First-principles data

When gaseous TaO(NH2)3⁺ (doublet, cation of: triamidooxotantalum) is calculated with ωB97X-D3(BJ), the largest N-Ta-O angle is 111 degrees.